Simulation summary

## Rh_Mo substitutional defect in amorphous MoN, site-averaged
PBEsol on r2SCAN geometries results
remark: not checked against measurements; a learned potential made the glass; only 2 sites gave a value; sites were chosen for an easy hop of the host's atom
binding energy to a neighbouring Mo vacancy (positive if they attract): 0.24 eV
activation energy of the vacancy hop relative to Mo's own (barrier difference less binding): -0.80 eV

## Ir_Mo substitutional defect in amorphous MoN, site-averaged
r²SCAN results
remark: not checked against measurements; a learned potential made the glass; only 2 sites gave a value; sites were chosen for an easy hop of the host's atom
binding energy to a neighbouring Mo vacancy (positive if they attract): 0.29 eV